Computed values

Calculations on the reaction O-H* + AlH3(NMe3) → O-AlH2(NMe3)* + H2 (AlH3(NMe3) = trihydrido(trimethylamine)aluminium) at a full inhibitor layer of (dimethylamino)trimethylsilane (bound by SiMe3(NMe2) + H* → SiC3H9* + C2H7N; 0.7 per nm²) on methylated a-SiO₂ representing SiOCH, with surface densities of 2.8 nm⁻² for Si-CH₃ and 1.4 nm⁻² for OH (1.45 nm² cell, gas at 10 Pa) with transition-state theory on rev-vdW-DF2//r²SCAN+rVV10 (remark: not checked against measurements; one patch of a glass that a learned potential made; the slab may have a lower form; with estimated vibrations) yield a log10 k_fwd (k_fwd in s⁻¹, adsorbed reactant) at 250 °C of -1.1.
Calculations on the reaction O-H* + Hf(NMe2)4 → O-Hf(NMe2)3* + HNMe2 (Hf(NMe2)4 = tetrakis(dimethylamido)hafnium) at a full inhibitor layer of 1-hexyne (bound by BuCCH + OH* → C6H9* + H2O; 5.0 per nm²) on amorphous HfO₂ surface bearing 6.7 OH groups per nm² (1.19 nm² cell, gas at 10 Pa) with transition-state theory on rev-vdW-DF2//r²SCAN+rVV10 (remark: not checked against measurements; from a constrained structure, not a true saddle; one patch of a glass that a learned potential made; with estimated vibrations) yield a log10 k_fwd (k_fwd in s⁻¹, adsorbed reactant) at 250 °C of -46.0.